First-principles data

ZrCr5P3 (P21/m) by r2SCAN meta-GGA → imaginary part of the interband dielectric function at 0.5 eV 57, imaginary part of the interband dielectric function at 0.75 eV 46, imaginary part of the interband dielectric function at 1 eV 41, imaginary part of the interband dielectric function at 1.25 eV 35, imaginary part of the interband dielectric function at 1.5 eV 30, imaginary part of the interband dielectric function at 2 eV 25
FeRh4SiZn2 (P4/mmm) by r2SCAN meta-GGA → mean Bader basin volume V_Bader of Fe 10.2 Å3, mean Bader basin volume V_Bader of Rh 15.9 Å3, mean Bader basin volume V_Bader of Zn 10.0 Å3, mean Bader basin volume V_Bader of Si 10.4 Å3